| compound | space group | theory | remark | result | experiment |
|---|---|---|---|---|---|
| trirutile zinc antimonate | - | r2SCAN | - | calculated a<sub>V</sub> (lowest direct gap) -10.2 eV; bulk modulus under hydrostatic loading 194 GPa | - |
| Mo<sub>4</sub>Nd<sub>2</sub>BaO<sub>16</sub> | C2/c | r2SCAN | 4f levels left out | calculated a<sub>V</sub> (lowest direct gap) 1.18 eV; bulk modulus under hydrostatic loading 49.3 GPa | - |
| K4MgW3O12 | P-1 | r2SCAN | - | calculated a<sub>V</sub> (lowest direct gap) -1.71 eV; bulk modulus under hydrostatic loading 24.9 GPa | - |
| CuO<sub>2</sub>F | Pmn2<sub>1</sub> | r2SCAN | - | calculated a<sub>V</sub> (lowest direct gap) 0.58 eV; log-log slope of magnetic moment versus volume 0.93; bulk modulus under hydrostatic loading 91.5 GPa | - |
| BaZnF4 | Cmc21 | r2SCAN | - | calculated a<sub>V</sub> (lowest direct gap) -1.13 eV; bulk modulus under hydrostatic loading 57.6 GPa | - |
| SrRuP<sub>2</sub>O<sub>8</sub> | C2/m | r2SCAN | - | calculated a<sub>V</sub> (lowest direct gap) -0.31 eV; log-log slope of magnetic moment versus volume 0.03; bulk modulus under hydrostatic loading 68.6 GPa | - |
| HfInCuS<sub>3</sub> | Cmcm | r2SCAN | - | calculated a<sub>V</sub> (lowest direct gap) 5.53 eV; bulk modulus under hydrostatic loading 39.6 GPa | - |
| CaCo4O8 | C2/m | r2SCAN+U | - | calculated a<sub>V</sub> (lowest direct gap) 0.97 eV; log-log slope of magnetic moment versus volume 1.48; bulk modulus under hydrostatic loading 93.9 GPa | - |
| C<sub>12</sub>H<sub>6</sub>MnN<sub>2</sub>O<sub>4</sub> | C2/c | r2SCAN+rVV10 | - | calculated a<sub>V</sub> (lowest direct gap) 1.37 eV; log-log slope of magnetic moment versus volume 0.03; bulk modulus under hydrostatic loading 9.8 GPa | - |
| indium vanadate-III | - | r2SCAN | - | calculated a<sub>V</sub> (lowest direct gap) 0.05 eV; bulk modulus under hydrostatic loading 80.8 GPa | bulk modulus 69 GPa (CrVO4-type) |
| ordered Cs<sub>0.5</sub>K<sub>0.5</sub>C | Pnma | r2SCAN | - | calculated a<sub>V</sub> (lowest direct gap) 0.36 eV; bulk modulus under hydrostatic loading 19.4 GPa | - |
| WP<sub>2</sub>O<sub>8</sub> | P-3m1 | r2SCAN+rVV10 | - | calculated a<sub>V</sub> (lowest direct gap) -2.16 eV; bulk modulus under hydrostatic loading 64.3 GPa | - |
| As<sub>2</sub>Te<sub>2</sub>S | R-3m | r2SCAN+rVV10 | - | calculated a<sub>V</sub> (lowest direct gap) 3.45 eV; bulk modulus under hydrostatic loading 31.7 GPa | - |
| PdMnY<sub>2</sub>O<sub>6</sub> | P2<sub>1</sub>/c | r2SCAN+U | - | calculated a<sub>V</sub> (lowest direct gap) 0.28 eV; log-log slope of magnetic moment versus volume 0.20; bulk modulus under hydrostatic loading 185 GPa | - |
| RbDyZnTe3 | Cmcm | r2SCAN+rVV10 | 4f levels left out | calculated a<sub>V</sub> (lowest direct gap) 0.95 eV; bulk modulus under hydrostatic loading 22.0 GPa | - |
| gallium(III) arsenide | P4<sub>2</sub>/mnm | r2SCAN+rVV10 | - | calculated a<sub>V</sub> (lowest direct gap) -7.80 eV; bulk modulus under hydrostatic loading 68.4 GPa | GaAs (cubic, F-43m): bulk modulus 75 GPa |
| Ba2SrGa2As4 | C2/m | r2SCAN+rVV10 | - | calculated a<sub>V</sub> (lowest direct gap) 1.30 eV; bulk modulus under hydrostatic loading 42.7 GPa | - |
| AlZnGd<sub>3</sub>S<sub>7</sub> | P6<sub>3</sub> | r2SCAN | - | calculated a<sub>V</sub> (lowest direct gap) -1.11 eV; log-log slope of magnetic moment versus volume 0.01; bulk modulus under hydrostatic loading 57.0 GPa | - |
| Bi<sub>2</sub>W<sub>3</sub>O<sub>16</sub>Te<sub>2</sub> | C2/c | r2SCAN | - | calculated a<sub>V</sub> (lowest direct gap) 1.66 eV; bulk modulus under hydrostatic loading 55.3 GPa | - |
| C<sub>4</sub>H<sub>2</sub>CdN<sub>2</sub>O<sub>2</sub> | C2/c | r2SCAN+rVV10 | - | calculated a<sub>V</sub> (lowest direct gap) -0.53 eV; bulk modulus under hydrostatic loading 33.9 GPa | - |
| Al<sub>5</sub>AgTe<sub>8</sub> | P-42m | r2SCAN+rVV10 | - | calculated a<sub>V</sub> (lowest direct gap) -1.62 eV; bulk modulus under hydrostatic loading 34.5 GPa | - |
| NiW<sub>3</sub>P<sub>6</sub>O<sub>24</sub> | P1 | r2SCAN+U | - | calculated a<sub>V</sub> (lowest direct gap) -0.07 eV; log-log slope of magnetic moment versus volume 0.08; bulk modulus under hydrostatic loading 58.6 GPa | - |
| AgBi3O2(PO4)2 | P1 | r2SCAN | - | calculated a<sub>V</sub> (lowest direct gap) -2.26 eV; bulk modulus under hydrostatic loading 56.7 GPa | - |
| strontium bromate | Cc | r2SCAN | - | calculated a<sub>V</sub> (lowest direct gap) 2.04 eV; bulk modulus under hydrostatic loading 31.0 GPa | - |